When Y3CuO5 in P21/m is calculated with DFT-r2SCAN, the volume is 14 Å³ per atom.

When monoclinic NbNi2Si in Cm is calculated with DFT-r2SCAN, the volume is 13 Å³ per atom.

When orthorhombic HfFeNiAgO5 in Pmn21 is calculated with r2SCAN+U, the volume is 12 Å³ per atom.

When orthorhombic ZnMg2O3 in Immm is calculated with DFT-r2SCAN, the volume is 9 Å³ per atom.

We ran r2SCAN+rVV10 on monoclinic SnBe2Ag2S5 in Pc and found that its volume is 19 Å³ per atom.

When Na15CaIn4O9F11 in Pm is calculated with DFT-r2SCAN, the volume is 12 Å³ per atom.

We ran DFT-r2SCAN on triclinic GaCu3O3 in P1 and found that its volume is 11 Å³ per atom.

We ran DFT-r2SCAN on MnRhIr in P4/mmm and found that its volume is 14 Å³ per atom.